Computed values

tetragonal Zr₃In₂Al [P4/mmm], (110)-oriented surface, 6.5 Å thick film
functional: HSE06
remark: doubtful: it includes the strain energy of another functional's geometry
γ_surf: 1.5 J/m2

rhombohedral CsRbI₂Cl₁₂ [R-3m]
functional: SCAN
ΔH_f: -0.9 eV/atom